DFT results

Compound, Method, Remark, Reaction enthalpy at 298 K [kJ/mol]
the gas-phase reaction CH3N(CH3)CHO → CH3N(CH2)CHO + H, r2SCAN+rVV10//PBE0-D3(BJ), not checked against measurements, 368.6